Simulation summary

compound	space group	case	method	result
ZnGeO2	C2/m	at 3 GPa	rev-vdW-DF2	length of lattice vector a 4.385 angstrom; b-axis lattice constant 4.245 angstrom; lattice constant c 9.955 angstrom; ρ 6.096 g/cc; mean nearest-neighbour (NN) spacing 2.038 angstrom
ScVC2	R-3m	(0001) in-plane biaxial strain of +1.5%	PBE	electronic density of states near the Fermi level (within about 0.2 eV) 0.226 states/eV per atom; average Fermi velocity 3.904 10⁵ m/s; E_strain 5.733 meV per atom; avg. in-plane stress (+ = tension) 6.320 GPa